HfInRu2 (P4/mmm, tetragonal), V(Hf)^{0} center, 32-atom supercell / r²SCAN / average outward displacement of the defect's nearest neighbors 0.008 Å / maximum host-atom displacement 0.068 Å
CsNa2RbSe2 (P4mm, tetragonal), Na(Rb)^{0} center, 24-atom supercell / r²SCAN / average outward displacement of the defect's nearest neighbors 0.007 Å / maximum host-atom displacement 0.189 Å